r2SCAN gives the recoil ejection of SiF3 from the surface of rearranged amorphous SiO₂ with OH, then modified by adding 5.5 HF per nm² (SiF₃ recoiling as a unit along the outward normal, bound to the surface by 2 Si–O bonds, its Si initially 1.77 Å below the uppermost atom, 1.45 nm² supercell at 0 K) (remark: a learned potential made the glass) a mean length of its Si-O bonds to the surface before the kick of 1.65 Å, a pre-kick mean Si-F bond length in the group of 1.68 Å, an initial net Bader charge of the group of 0.73 e, a net Bader charge of the kicked silicon atom prior to recoil of 3.27 e and a pre-recoil average Bader net charge of the oxygen atoms bonded to it of -1.60 e.